Computed values

HISS predicts that a monoclinic NaRuBi2O6(001) slab (P21/c) (16.0 Å film) (remark: not the ground state; doubtful: this k-mesh is coarse for a metal) has an electron affinity χ of 3.6 eV. LDA predicts that a thin (11-20)-oriented layer of MgCN2 (magnesium cyanamide) (about 8 Å thick, with Zn for the outermost Mg) has an electron affinity χ of 3.1 eV. PBEsol+U gives the (010) surface of KMnF4 (P21/c) (11.5 Å film) an electron affinity χ of 3.9 eV. WC gives the (001) surface of BiAlO3 (Pcca) (14.7 Å film) an electron affinity χ of 3.6 eV. r2SCAN+rVV10 predicts that a cubic KBaHgSb(110) slab (F-43m) (14.4 Å film) has an electron affinity χ of 2.2 eV. HSE06 predicts that a tetragonal BeCd3Te4(100) slab (I-42m) (9.4 Å film) has an electron affinity χ of 4.5 eV. r2SCAN+rVV10 predicts that a trigonal RbKZn2P2(11-20) slab (P-3m1) (6.1 Å film) has an electron affinity χ of 2.6 eV. PBEsol gives a tetragonal LaPtAs(110) slab (I41md) (5.9 Å film) an electron affinity χ of 3.4 eV. HISS gives the (010) surface plane of monoclinic Sb2Se3 (antimony triselenide) (P21/m) (6.0 Å film) an electron affinity χ of 4.8 eV. When Sb2Se3 (Pnma) is measured, the electron affinity is 4.15 eV. HSE06 predicts that a monoclinic SrYCuS3(010) slab (P21/m) (3.9 Å film) has an electron affinity χ of 2.6 eV. HSE06 gives a LiInSi2O6 clinopyroxene(001) slab (7.6 Å film) an electron affinity χ of 3.8 eV. r2SCAN+D3(BJ) predicts that an ultrathin sheet of monoclinic MgSnAt4 (C2/m) (2 layers) has an electron affinity χ of 3.4 eV. HSE06 gives the (010) surface of Li2Ba2ZrS5 (C2/m) (8.0 Å film) an electron affinity χ of 2.4 eV. r2SCAN+rVV10 gives a sheet of W2MoS4Te2 (Cm) (1 layer) (remark: doubtful) an electron affinity χ of 3.3 eV. r2SCAN+rVV10 predicts that a monoclinic InGaS2(010) slab (P21/m) (5.5 Å film) has an electron affinity χ of 3.5 eV. r2SCAN predicts that a thin (001)-oriented layer of BiF2Cl (about 14 Å thick (on the ordered crystal's own axes), with Br for the outermost F) has an electron affinity χ of 4.5 eV. HISS predicts that a monoclinic Ca6S5(010) slab (C2/m) (17.9 Å film) has an electron affinity χ of 2.0 eV. LDA predicts that a monoclinic Ga3AlSeTe5(010) slab (Cm) (4.1 Å film) has an electron affinity χ of 4.1 eV. HSE06 gives an ilmenite zinc metastannate(10-11) slab (8.7 Å film) an electron affinity χ of 4.9 eV. optPBE-vdW gives an ultrathin sheet of WSTe an electron affinity χ of 4.0 eV. HISS predicts that an ultrathin sheet of rhombohedral InGaSTe (R3m) (2 layers) (remark: doubtful) has an electron affinity χ of 4.7 eV. PBEsol predicts that an orthorhombic Mg2Zn3SSe4(010) slab (Imm2) (8.1 Å film) has an electron affinity χ of 3.8 eV. PBEsol gives an orthorhombic CdZn4S2Se3(100) slab (Imm2) (7.9 Å film) an electron affinity χ of 3.9 eV. rev-vdW-DF2 gives an ultrathin sheet of monoclinic Hf3Zr2Se10 (C2/m) (2 layers) an electron affinity χ of 5.3 eV.